compound  space group  functional  result
La2LiNiSb4  #115  r2SCAN  volume 25.1 Å³ per atom
GeMgO2  #12  rev-vdW-DF2  mean electron effective mass 0.54 electron masses
F4LiSc  #166  PBE  computed smallest direct gap 5.960 eV
Li2BaSrH6  P4/mmm  PBEsol  formation energy -0.56 eV per atom